Simulation summary

Q: What does r2SCAN meta-GGA give for CaTi4Sn3O12 [P-1]?
A: The calculated density is 4.48 g/cm^3 and the cohesive energy per atom is 5.95 eV atom⁻¹.

Q: What does r2SCAN meta-GGA give for orthorhombic nickel digermanide [#63]?
A: The calculated density is 6.36 g/cm^3, the signed distance to the hull of all other phases (positive above) is 250 meV atom⁻¹, the cohesive energy per atom is 4.06 eV atom⁻¹ and the density of states at the Fermi energy is 0.41 per eV per atom.

Task: estimate the r2SCAN meta-GGA result for tetragonal MgBe3Te4 [#121].
Answer: calculated density 4.63 g/cm^3, signed distance to the hull of all other phases (positive above) 49 meV atom⁻¹ and cohesive energy per atom 3.34 eV atom⁻¹

Task: estimate the r²SCAN+rVV10 result for orthorhombic Ca4InBi [#26].
Answer: calculated density 4.15 g/cm^3, signed distance to the hull of all other phases (positive above) 11 meV atom⁻¹, cohesive energy per atom 3.04 eV atom⁻¹ and density of states at the Fermi energy 0.03 per eV per atom